We ran RPBE on Re diffusion along the Σ = 9 (114)[1-10] symmetric tilt boundary in body-centered cubic Mo (remark: the same calculation in r2SCAN missed its lab check) and found that its solute segregation energy from the preferred site in bulk molybdenum (negative for binding) is -0.53 eV.